Calculations on the gas-phase abstraction Al(CH3CH(CH3)O)(CH3)2 + Cl → Al(CH3CH(CH3)O)(CH2)(CH3) + HCl with ωB97X-D3(BJ) yield a C–H interatomic distance for the bond that reacts in the first reactant of 1.10 Å, a first-reactant Mayer bond order for the C–H bond that undergoes reaction of 0.93, a Hirshfeld charge q_Al in reactant 1 of 0.61 e and a Hirshfeld (stockholder) charge on the carbon atom at the site of reaction in the first reactant of -0.31 e.
Calculations on the reactant complex for gas-phase abstraction from Ta(CH₃)₃Cl₂ by atomic bromine to give Ta(CH₂)(CH₃)₂Cl₂ and HBr (2S+1 = 2) with ωB97X-D3(BJ) yield a d(C–H) for the bond broken by the reaction of 1.10 Å, a Mayer bond order of the reaction's scissile C–H bond of 0.93, a Br-H internuclear distance for the bond formed in going from reactants to products of 2.94 Å and a Mayer bond order of the new Br–H bond made by the reaction of 0.00.
Calculations on the reactant complex of the gas-phase abstraction Ni(Me-amd)2 + OH → Ni(CH3NC(CH3)NCH2)(Me-amd) + H2O (doublet; Me-amd: N,N'-dimethylacetamidinate) with ωB97X-D3(BJ) yield a d(C–H) for the bond broken by the reaction of 1.10 Å, a Mayer bond order of the reaction's scissile C–H bond of 0.95, an O-H internuclear distance for the bond formed in going from reactants to products of 2.56 Å and a Mayer bond order of the new O–H bond made by the reaction of 0.00.
With ωB97X-D3(BJ), we obtain for the reactant complex of the gas-phase abstraction Cu(Me-amd) + H → Cu(CH3NC(CH3)NCH2) + H2 (doublet; Me-amd: N,N'-dimethylacetamidinate) a d(C–H) for the bond broken by the reaction of 1.10 Å, a Mayer bond order of the reaction's scissile C–H bond of 0.96, a H–H distance (bond formed in the reaction) of 3.48 Å and a bond order (Mayer) of the H-H bond created by the reaction of 0.00.